Calculated properties

exchange reaction MoCl4(g) + SiH2Cl2(g) → MoHCl3(g) + SiHCl3(g) | PW6B95-D3(BJ)//ωB97X-D3(BJ) (ωB97X-V for some structures) (remark: not checked against measurements) | activation enthalpy at 298 K relative to the separated reactants on the triplet surface: 74.6 kJ mol⁻¹
vapor-phase conversion of RhCl3 into RhH(NH2)Cl3 via NH3 oxidative addition | PW6B95-D3(BJ)//ωB97X-D3(BJ) (remark: the same calculation in ωB97M-V missed its lab check on activation energies; a ground state's spin is unsure) | activation enthalpy at 298 K relative to the separated reactants on the triplet surface: 57.8 kJ mol⁻¹